the gas-phase reaction NbCl4(NHMe) → NbCl4 + NHMe; r2SCAN-D4//PBE0-D3(BJ) (remark: not checked against measurements); bond dissociation enthalpy at 298 K 255.3 kJ/mol
gas-phase reaction SiH3Br → SiH3 + Br; r2SCAN-D4//PBE0-D3(BJ); bond dissociation enthalpy at 298 K 373.8 kJ/mol
the gas-phase reaction RuF → Ru + F; r2SCAN-D4//PBE0-D3(BJ) (remark: not checked against measurements; spin-orbit coupling is treated only roughly); bond dissociation enthalpy at 298 K 411.4 kJ/mol
gas-phase reaction InH2Et → InHEt + H; r2SCAN-D4//PBE0-D3(BJ) (remark: not checked against measurements); bond dissociation enthalpy at 298 K 285.0 kJ/mol
gas-phase reaction Ti(NMe2)3(OH) → Ti(NMe2)2(OH) + NMe2; ωB97M(2)//PBE0-D3(BJ) (remark: not checked against measurements); bond dissociation enthalpy at 298 K 331.7 kJ/mol
gas-phase reaction Sc(iPr-amd)3 → Sc(iPr-amd)2 + iPr-amd, iPr-amd: N,N'-diisopropylacetamidinato; ωB97M(2)//PBE0-D3(BJ) (remark: not checked against measurements); bond dissociation enthalpy at 298 K 486.1 kJ/mol
the gas-phase reaction Ti(CH2Ph)Cl3 → TiCl3 + CH2Ph; CCSD(T)//PBE0-D3(BJ); bond dissociation enthalpy at 298 K 192.0 kJ/mol
gas-phase reaction TaF2 → TaF + F; CCSD(T)//PBE0-D3(BJ) (remark: a ground state's spin is unsure; spin-orbit coupling is treated only roughly; the program warned about an electronic state); bond dissociation enthalpy at 298 K 654.5 kJ/mol